First-principles data

formula & space group & method & result \\
\hline
Sc2MgRh4In & P4/mmm & r2SCAN & reflectance (λ = 450 nm) 41 %; reflectance (λ = 550 nm) 43 %; reflectance (λ = 633 nm) 59 %; reflectance (λ = 650 nm) 60 % \\
MgCuAg2 & Fm-3m & r2SCAN & reflectance (λ = 450 nm) 50 %; reflectance (λ = 550 nm) 93 %; reflectance (λ = 633 nm) 96 %; reflectance (λ = 650 nm) 96 % \\
La5Al9 & R-3m & r2SCAN & volume dependence of the magnetic moment, ∂ln m/∂ln V 9.76; inverse volume compressibility 65.3 GPa \\
Sr3ZnRhO6 & R-3c & r2SCAN & K_0 118 GPa \\
Ba5Nb2O9(O2) & C2/c & r2SCAN & average Bader volume of Ba 23.2 Å^3; average Bader volume of Nb 8.9 Å^3; average Bader volume of O 14.4 Å^3 \\
Mg3Au & P-3c1 & r2SCAN & average net Bader charge per Mg atom 1.45 e; average net Bader charge per Au atom -4.35 e \\
Na2InPuI6 & R3 & r2SCAN+U & energy separation between the spin-up and spin-down valence band maxima 0.09 eV; onset of opposite-spin states above the bottom of the conduction band 1.75 eV \\
SrPt4P6 & C2/c & r2SCAN shifted to the HSE06 gap & calculated blueshift of the absorption onset from the bandgap 0.31 eV; photon energy at which the direct absorption coefficient reaches 10 μm⁻¹ 1.80 eV; absorption coefficient at 589 nm from direct transitions 21 per μm; ideal PCE at 0.5 μm absorber thickness (direct transitions only) 20.5 % \\